First-principles data

Formula & System & Functional & Effective coordination number of Ti & Average length of bonds to Ti [Å] & Effective coordination number of Zr & Average length of bonds to Zr [Å] & Effective coordination number of O & Average length of bonds to O [Å] \\
\hline
polar orthorhombic (Pca21) ZrO2 with Ti on 6.25% of the cation sites & (001) film at -2% biaxial strain, one quasi-random Zr30Ti2O64 cell & r²SCAN+rVV10 & 6.3 & 2.019 & 6.8 & 2.129 & 3.4 & 2.118 \\